Computed values

## ZnSnO₃ in non-crystalline form, reaction Sn-O + H2 → Sn-H + H-O of one molecule with one Sn-O bond, for a representative 2 Å bond between the Sn under attack (bound to 5 O) and the leaving-group O (bound to 2 Sn and 1 Zn, at 126° and 132° to the bond)
transition-state theory on r2SCAN+rVV10 results
remark: not checked against measurements; a learned potential made the glass; the search is unsure in glasses with a metal; reducing the cations instead may be far more favourable; the attacked bond doesn't fully break; no tunnelling or back reaction
intrinsic rate constant at 400 °C with the molecule in place at the bond (log10 of the value in s⁻¹): 4.6
log₁₀ of the pseudo-first-order rate constant per bond in s⁻¹, in equilibrium with gas at 1 bar and 400 °C: -4.8
intrinsic rate constant at 900 °C with the molecule in place at the bond (log10 of the value in s⁻¹): 7.9
log₁₀ of the pseudo-first-order rate constant per bond in s⁻¹, in equilibrium with gas at 1 bar and 900 °C: 0.1

## Hf₂Si₂O₅N₂ in non-crystalline form, reaction Si-O + H2 → Si-H + H-O of one molecule with one Si-O bond, Si bonded to 3 O and 1 N is attacked and O bonded to 1 Si and 2 Hf leaves, its back bonds at 90° and 138° to the one 1.64 Å bond chosen for a low TS
transition-state theory on r2SCAN+rVV10 results
remark: not checked against measurements; a learned potential made the glass; other bonds change too; may be several orders of magnitude too high; the search is unsure in glasses with a metal; the attacked bond doesn't fully break; no tunnelling or back reaction
intrinsic rate constant at 25 °C with the molecule in place at the bond (log10 of the value in s⁻¹): -11.9
log₁₀ of the pseudo-first-order rate constant per bond in s⁻¹, in equilibrium with gas at 1 bar and 25 °C: -17.6